Compound & Symmetry & System & Method & Result \\
\hline
HfTiTl4Al6 & I-42m & - & HSE06 & DOS within ~0.4 eV of E$_F$ 0.343 states/eV per atom \\
cubic Cu$_{16}$Rh$_4$TiTa$_3$ & P$\bar{4}$3m, No. 215 & - & BEEF-vdW & DOS within ~0.4 eV of E$_F$ 0.474 states/eV per atom \\
tetragonal Cu$_8$U$_3$ScSi$_8$ & I4mm, No. 107 & ε$_{biax}$ = +4.5% in the (001) plane, all other strains zero & HSE06 & DOS within ~0.4 eV of E$_F$ 0.300 states/eV per atom; spin polarization around the Fermi energy 17.47 %; largest local magnetic moment (spin contribution) 2.182 Bohr magnetons \\
tetragonal IrRu$_2$Ti$_3$ & I4/mmm, No. 139 & under biaxial strain of +2.4% in the (001) plane & LDA & DOS within ~0.4 eV of E$_F$ 0.911 states/eV per atom \\
triclinic V$_3$Se$_4$ & P$\bar{1}$, No. 2 & uniaxial strain ε = +0.75% along [100] & r²SCAN & DOS within ~0.4 eV of E$_F$ 0.469 states/eV per atom; largest local magnetic moment (spin contribution) 1.998 Bohr magnetons \\
CrSn2 & Fddd & - & LDA & DOS within ~0.4 eV of E$_F$ 0.876 states/eV per atom \\
cubic molybdenum disulfide & Pa$\bar{3}$, No. 205 & at 2 GPa & HSE06 & DOS within ~0.4 eV of E$_F$ 0.033 states/eV per atom; largest local magnetic moment (spin contribution) 2.222 Bohr magnetons \\
trigonal Ga$_2$Ni$_3$Mn & P$\bar{3}$m1, No. 164 & parallel (FM) spin order & OFR2 & DOS within ~0.4 eV of E$_F$ 0.602 states/eV per atom; spin polarization around the Fermi energy -22.79 %; largest local magnetic moment (spin contribution) 3.428 Bohr magnetons \\